* LaYPd₆ (Fm3̄m, #225): DFT (PBEsol) total magnetic moment per atom 0.00 μ_B/atom
* beta-Pb₃(PO₄)₂ (R3̄m, #166): DFT (r2SCAN) total magnetic moment per atom 0.00 μ_B/atom
* Ti₂FeCoSb₂ (I4̄2d, #122): DFT (PBE) total magnetic moment per atom 0.16 μ_B/atom
* W₄NiP (P4/mcc, #124): DFT (r2SCAN) total magnetic moment per atom 0.00 μ_B/atom
* BaCrSe₃ (P2₁, #4): DFT (r2SCAN) (remark: the magnetic order is undecided) total magnetic moment per atom 0.60 μ_B/atom
* CaYIr₄Ge₄ (P4/mmm, #123): DFT (r2SCAN) total magnetic moment per atom 0.00 μ_B/atom
* NaYI₂Br₂ (P2/m, #10): DFT (PBE) total magnetic moment per atom 0.00 μ_B/atom
* Be₃SiB₂ (P4̄m2, #115): DFT (r2SCAN) total magnetic moment per atom 0.00 μ_B/atom
* Mg₆Ni₂₃ (Fm3̄m, #225): DFT (r2SCAN) total magnetic moment per atom 0.37 μ_B/atom
* Tl2TaNb2S6 (R32): rev-vdW-DF2 total magnetic moment per atom 0.00 μ_B/atom
* KTaO₃ (Pm3̄m, #221): r²SCAN+rVV10 total magnetic moment per atom 0.00 μ_B/atom
* Cs₂NaAcCl₆ (Fm3̄m, #225): hybrid DFT (HSE06) total magnetic moment per atom 0.00 μ_B/atom
* YRu₃Si₂ (Imma, #74): DFT (r2SCAN) total magnetic moment per atom 0.15 μ_B/atom
* Na4Ga2SnO7 (P21): r²SCANh total magnetic moment per atom 0.00 μ_B/atom
* BaPt2Ga3 (P6/mmm): DFT (r2SCAN) total magnetic moment per atom 0.00 μ_B/atom
* NaHg₄F₅ (Pmn2₁, #31): DFT (r2SCAN) total magnetic moment per atom 0.00 μ_B/atom